Simulation summary

| Crystal | Case | Theory | Remark | Result |
|---|---|---|---|---|
| bare W(110) | reaction Ta(NMe2)5 → Ta(NMe2)4* + NMe2* (Ta(NMe2)5 = pentakis(dimethylamido)tantalum) at a full inhibitor layer of bis(dimethylamino)dimethylsilane (bound by SiMe2(NMe2)2 → SiC4H12N* + C2H6N*; 1.3 per nm²), less one molecule per cell,, 1.48 nm² cell, gas at 10 Pa | transition-state theory on rev-vdW-DF2//r2SCAN+rVV10 | not checked against measurements; its electronic state is in doubt; with estimated vibrations | log10 of the net rate per site in s⁻¹, ignoring competing reactions (150 °C) -6.4; log10 of the net rate per site in s⁻¹, ignoring competing reactions (250 °C) -6.4; log10 of the net rate per site in s⁻¹, ignoring competing reactions (350 °C) -6.4 |
| amorphous SiO2 surface with an OH density of 4.1 nm⁻² | reaction Ru(PhEt)(Et-chd) → Ru(PhEt)* + Et-chd (with further changes of bonds; Ru(PhEt)(Et-chd) = (1-ethyl-1,4-cyclohexadiene)(ethylbenzene)ruthenium), 1.45 nm² periodic slab, gas held at 10 Pa | transition-state theory on ωB97M-V//r2SCAN+rVV10 | r2SCAN+rVV10 missed its lab check on sticking probabilities; a higher saddle may lie on the way; a lower path may exist; one patch of a glass that a learned potential made; other bonds change too; the adsorbed and transition states count from slightly different forms of the surface; the adsorbed product is no minimum; the products lie above the transition state; the slab has a lower form | log10 of the net rate per site in s⁻¹, ignoring competing reactions (150 °C) -6.9; log10 of the net rate per site in s⁻¹, ignoring competing reactions (250 °C) -5.7; log10 of the net rate per site in s⁻¹, ignoring competing reactions (350 °C) -5.1; log10 of the net rate per site in s⁻¹, ignoring competing reactions (450 °C) -4.7 |
| amorphous Al2O3 with 7.2 OH per nm² | reaction O-H* + HfCp2Cl2 → O-Hf(C5H5)Cl2* + CpH (HfCp2Cl2 = dichlorobis(cyclopentadienyl)hafnium), 1.11 nm² cell, gas at 10 Pa | transition-state theory on ωB97M-V//r2SCAN+rVV10 | r2SCAN+rVV10 missed its lab check on sticking probabilities; one patch of a glass that a learned potential made; the slab has a lower form; with estimated vibrations | log10 of the net rate per site in s⁻¹, ignoring competing reactions (150 °C) -0.9; log10 of the net rate per site in s⁻¹, ignoring competing reactions (250 °C) 0.8; log10 of the net rate per site in s⁻¹, ignoring competing reactions (350 °C) 0.4; log10 of the net rate per site in s⁻¹, ignoring competing reactions (450 °C) 0.0 |
| amine-functionalized monoclinic HfO2(001) bearing 3.8 bridging NH2 and 3.8 bridging OH groups per square nanometer | reaction NH2* + BuSH → SBu* + NH3 (BuSH = butanethiol), 1.06 nm² periodic slab, gas held at 10 Pa | transition-state theory on ωB97M-V//r2SCAN+rVV10 | r2SCAN+rVV10 missed its lab check on sticking probabilities; the slab has a lower form | log10 of the net rate per site in s⁻¹, ignoring competing reactions (150 °C) 1.2; log10 of the net rate per site in s⁻¹, ignoring competing reactions (250 °C) 0.8; log10 of the net rate per site in s⁻¹, ignoring competing reactions (350 °C) 0.5; log10 of the net rate per site in s⁻¹, ignoring competing reactions (450 °C) 0.3 |
| bare (0001) face of ruthenium | reaction HfCp(NMe2)3 → Hf(C5H5)(NMe2)2* + NMe2* (HfCp(NMe2)3 = (cyclopentadienyl)tris(dimethylamido)hafnium) at a full inhibitor layer of trimethylamine (bound by NMe3 → C3H8N* + ½ H2; 3.2 per nm²), less one molecule per cell,, 1.57 nm² periodic slab, gas held at 10 Pa | transition-state theory on rev-vdW-DF2//r2SCAN+rVV10 | not checked against measurements; an unconfirmed saddle; the inhibitors move aside, over an unknown barrier; the product can fall back, so it assumes a further step that takes 1 s; with estimated vibrations | log10 of the net rate per site in s⁻¹, ignoring competing reactions (150 °C) -34.7; log10 of the net rate per site in s⁻¹, ignoring competing reactions (250 °C) -32.0; log10 of the net rate per site in s⁻¹, ignoring competing reactions (350 °C) -30.1 |
| amorphous TiO2 surface with an OH density of 4.1 nm⁻² | reaction O-H* + Ru(EtCp)(NC4H4) → O-Ru(NC4H4)* + EtCpH (Ru(EtCp)(NC4H4) = (ethylcyclopentadienyl)(pyrrolyl)ruthenium), 1.46 nm² periodic slab, gas held at 10 Pa | transition-state theory on rev-vdW-DF2//r2SCAN+rVV10 | this method missed its lab check on sticking probabilities; one patch of a glass that a learned potential made; other bonds change too; the product can fall back, so it assumes a further step that takes 1 s; the saddle may be that of another motion; with estimated vibrations | log10 of the net rate per site in s⁻¹, ignoring competing reactions (150 °C) -18.7; log10 of the net rate per site in s⁻¹, ignoring competing reactions (250 °C) -16.3; log10 of the net rate per site in s⁻¹, ignoring competing reactions (350 °C) -16.0; log10 of the net rate per site in s⁻¹, ignoring competing reactions (450 °C) -15.8 |
| clean TiN(100) | reaction [C6H18NSi2]* + MoO2Cl2 → Cl* + [C6H18NSi2]MoO2Cl* at a full inhibitor layer of hexamethyldisilazane (bound by SiMe3(NHSiMe3) → Si2C6H18N* + ½ H2; 1.7 per nm²), 1.78 nm² periodic slab, gas held at 10 Pa | transition-state theory on optB88-vdW//r2SCAN+rVV10 | not checked against measurements; a lower path may exist; from a constrained structure, not a true saddle; in the adsorbed product the ligand only bridges to the surface; its electronic state is in doubt; the top may be a constrained point on the way into the layer; with estimated vibrations | log10 of the net rate per site in s⁻¹, ignoring competing reactions (250 °C) -15.2; log10 of the net rate per site in s⁻¹, ignoring competing reactions (400 °C) -8.8; log10 of the net rate per site in s⁻¹, ignoring competing reactions (550 °C) -4.8 |
| amorphous Si3N4 with 4.3 NH2 and 4.3 NH per nm² | reaction N-H* + WCl5 → N-WCl4* + HCl at a full inhibitor layer of acetic acid (bound by AcOH + NH2* → C2H3O2* + NH3; 4.3 per nm²), 1.16 nm² cell, gas at 10 Pa | transition-state theory on rev-vdW-DF2//r2SCAN+rVV10 | not checked against measurements; its edge-sharing tetrahedra may be unusually reactive; one patch of a glass that a learned potential made; the slab has a lower form; with estimated vibrations | log10 of the net rate per site in s⁻¹, ignoring competing reactions (250 °C) -10.8; log10 of the net rate per site in s⁻¹, ignoring competing reactions (400 °C) -8.8; log10 of the net rate per site in s⁻¹, ignoring competing reactions (550 °C) -7.5 |